According to rev-vdW-DF2, HI* dissociation into H* and I* on CO-covered Ru(0001) (CO coverage 9.8 nm⁻²) (cell cross-section 1.02 nm^2) (remark: this method missed its lab check on clean surfaces' barriers; any barrier to entering the layer is left out; the saddle is mainly another motion than the bond's breaking) has a transition-state energy referenced to the vapour-phase reactant of -0.59 eV.

At the optB88-vdW//rev-vdW-DF2 level, MoBr4* → MoBr3* + Br* on Mo(110) precovered with 14.3 Al/nm² (cell cross-section 1.12 nm^2) (remark: the same calculation in rev-vdW-DF2 missed its lab check on clean surfaces' barriers) shows a transition-state energy referenced to the vapour-phase reactant of -3.53 eV.

According to r²SCAN+rVV10//rev-vdW-DF2, the reaction Ir(C2H4)2(Cp)* → Ir(cyclo[CCHCHCHCH])(C2H4)2* + H* on Ir(111) precovered with 1.2 (Cp) per nm² (cell cross-section 1.61 nm^2) (remark: the same calculation in rev-vdW-DF2 missed its lab check on clean surfaces' barriers; any barrier to entering the layer is left out) has a transition-state energy referenced to the vapour-phase reactant of -0.90 eV.

At the RPBE//rev-vdW-DF2 level, the reaction H2O* → OH* + H* on Rh(111) precovered with 1.9 acac per nm² (1.57 nm² cell, acac: acetylacetonate) (remark: any barrier to entering the layer is left out) shows a transition-state energy referenced to the vapour-phase reactant of 0.90 eV.